Simulation summary

HSE06 ΔSCF on r2SCAN+rVV10 geometries predicts that a Cl atom (bonded to Si, and to Zr of the surface; Cl-Si 2.15 Å, Cl-surface Zr 2.81 Å) of intact adsorbed SiHCl3 on clean monoclinic ZrO₂(1̄11) surface (areal coverage of 0.75 per square nanometer) (remark: not checked against measurements; at best metastable, as a reacted form is lower) has a core-level Cl 2p3/2 binding-energy shift (relative to Cl bonded to Si in gaseous SiHCl3) of -1.60 eV.
optB88-vdW//rev-vdW-DF2 predicts that the dissociation of adsorbed Al(N(CH₃)₂)2Cl into adsorbed Al(N(CH₃)₂)2 and adsorbed Cl on Al/Cu-terminated η2-CuAl(001), indexed with b < c < a (remark: this method puts whole depositions too far uphill) has a reaction energy (each species adsorbed separately) of 0.23 eV.